Calculated properties

Q: What does PBEsol give for willemite-II silicon nitride (+1% uniaxial strain along [111])?
A: The frequency of the lowest Γ-point optical mode (negative values denote imaginary frequencies) is 272.0 cm⁻¹.

Task: estimate the PBEsol result for HfWC₂ in P4/mmm, No. 123 (on the lattice of HfTaC2) (remark: without LO-TO splitting).
Answer: highest phonon wavenumber at q = 0 (without LO–TO splitting) 656 cm⁻¹

Task: estimate the BLYP result for B1 iron(II) oxide (started as I4/mmm).
Answer: total magnetic moment per atom 2.00 Bohr magnetons per atom

Task: estimate the HSE06@PBE result for a free-standing 2D crystal of gallium(II) sulfide.
Answer: theoretical lowest direct band-gap energy E_dir 3.410 eV

Q: What does PBEsol give for Sc₃AlN₄ in C2/m, No. 12?
A: The cell volume per atom is 10.5 A^3/atom.

Q: What does PET-OMat-S (machine-learned potential) give for Zr3CN in R3c?
A: The incompressibility is 176 GPa.

Q: What does PBEsol give for LaScTa₂O₈ in Cm, No. 8 (+1.5% biaxial strain in the (001) plane)?
A: The strain energy E_s is 4.377 meV/atom and the mean biaxial stress (tension positive) is 3.467 GPa.

Task: estimate the PBE result for CoAg₂Cu in P-6m2, No. 187.
Answer: ΔH_f 0.28 eV/atom

Task: estimate the BLYP result for RuNi in P4/mmm, No. 123.
Answer: near-Fermi-level density of states (DOS, window half-width ≈ 0.2 eV) 1.327 states/eV per atom and Fermi velocity averaged over the Fermi surface 3.874 10⁵ m/s

Q: What does PBE give for Al2AsBi in P3m1?
A: The incompressibility is 50 GPa.

Task: estimate the PBEsol result for Zn₃As₂S₂Cl₈ in C2/m, No. 12.
Answer: average distance from the As site to its 7 nearest neighbors 2.877 Å

Q: What does PBEsol give for VWC₂ in P-6m2, No. 187 (+4.5% shear strain between [1-100] and [0001])?
A: The average nearest-neighbour interatomic distance is 2.036 Å, the minimum first-shell distance around V is 2.036 Å and the maximum distance from V to its first-shell neighbors is 2.081 Å.

Q: What does SevenNet-l3i5 (machine-learned potential) give for Li₄Mg₂PbSn in R-3m, No. 166?
A: The arithmetic mean of the Voigt and Reuss shear moduli is 10.92 GPa, the polycrystalline Young's modulus (Hill) is 29.66 GPa, the single-crystal elastic constant C11 is 58.17 GPa, the single-crystal elastic constant C12 is 26.74 GPa, the single-crystal elastic constant C13 is 20.49 GPa and the single-crystal elastic constant C33 is 62.61 GPa.

Task: estimate the GFN1-xTB (tight binding) result for In₃Ga₂SbN₆ in P3m1, No. 156.
Answer: frequency of the lowest Γ-point optical mode (negative values denote imaginary frequencies) -66.15 cm⁻¹

Q: What does r2SCAN+rVV10 give for Cd₃SeTe₂ in Imm2, No. 44 (+1.5% biaxial strain in the (010) plane)?
A: The electron band mass is 0.08 m_0.

Task: estimate the PET-OMat-S (machine-learned potential) result for silicon carbide in R3m, No. 160.
Answer: ΔH_f -0.11 eV/atom
In experiments on SiC (phase not stated), the formation enthalpy is -15 kcal/mol (298 K).